Computed values

When an isolated sheet of HfSn2SSe5 (Cm) (1-layer) is calculated with rev-vdW-DF2 (remark: doubtful: it includes the strain energy of another functional's geometry), the formation energy is -0.54 eV per atom.

We ran PBE+D3(BJ) on As_S in 2H-MoS2 (P63/mmc) (doped at 1 in 16, biaxially strained by +1.5% in the (0001) plane) and found that its a is 3.195 Å, its c-axis length is 11.85 Å, its average bond length at the dopant site (3 nearest neighbors) is 2.530 Å and its relative change in volume per atom is -1.324 %.

We ran PBE on the In (10-11) surface (R-3m) (thickness t = 5.8 Å) (remark: doubtful) and found that its average DOS within approximately ±0.2 eV of the Fermi level is 0.669 states/eV per atom.

When a neutral Sn vacancy in a sheet of SnO (36-atom cell) is calculated with HSE06, the computed largest spacing between adjacent energy levels near the Fermi level is 3.561 eV and the computed ε(lowest unoccupied) − ε(highest occupied) is 0.000 eV.

We ran PET-OMAD-S (machine-learned potential) on ordered Ga0.75Al0.25As0.25P0.5Sb0.25 (Cm) and found that its cell volume per atom is 22.7 Å³/atom.

We ran PBE+D3(BJ) on ordered WS1.25Se0.75 (Pm) and found that its a is 5.536 Å, its b is 3.198 Å and its c-axis length is 12.39 Å.

When an isolated sheet of Mo3Se5S is calculated with PW91 (remark: doubtful: it includes the strain energy of another functional's geometry), the mixing energy relative to isostructural MoS2 and MoSe2 sheets is -0.655 meV per atom.

We ran r2SCAN on the Hf2N2O (1 0 0) surface (C2/m) (thickness t = 17.8 Å) and found that its ionization potential is 4.98 eV.

We ran r2SCAN on Ba2BiSbO4Cl2 (Amm2) (remark: doubtful: it includes the strain energy of another functional's geometry) and found that its BaSbO2Cl–BaBiO2Cl mixing energy (Cmcm endmembers as reference) is -1.422 meV per atom.

When Sb_Zn in ordered Mg0.5Zn0.5F2 (P-421m) (1 in every 4 substituted) is calculated with PBE, the net spin magnetisation per cell is 1 μ_B and the maximum local spin moment is 0.340 μ_B.

We ran PBEsol on the MnFePdNi (1 1 0) surface (P4mm) (thickness t = 5.7 Å) and found that its total magnetic moment per atom is 1.98 μ_B/atom.

When the TaNO (0 0 1) surface (C2/m) (thickness t = 19.2 Å) is calculated with PBE0@PBE, the electron affinity is 3.58 eV.

When the SiO2 (1 0 0) surface (I41/amd) (thickness t = 3.5 Å) is calculated with LDA, the ionization potential is 8.36 eV. When SiO2 (amorphous) is measured, the ionisation energy is 9.4 eV.

When S_N (site 2 of 4) in InGa5N6 (R3) (1 in every 12 substituted) is calculated with SevenNet-l3i5+D3(BJ) (machine-learned potential), the ΔE_sub is 0.27 eV.

When Al2NP (Pmn21) is calculated with MACE-MPA-0 (machine-learned potential), the speed of sound (shear waves, polycrystal) is 4.236 km/s and the Debye temperature ΘD from the average sound velocity is 574.3 K.

We ran PBEsol on the ordered Sn0.25Si0.75C (11-20) surface (P3m1) (thickness t = 8.0 Å) and found that its ionization potential is 5.08 eV.